First-principles data

Task: estimate the PBE0-D3(BJ) result for gaseous CH2CNCCH.
Answer: shortest C-H distance 1.060 Å, longest C-H distance 1.08 Å, shortest C-C distance 1.200 Å, longest C-C distance 1.30 Å, shortest C-N distance 1.220 Å and longest C-N distance 1.33 Å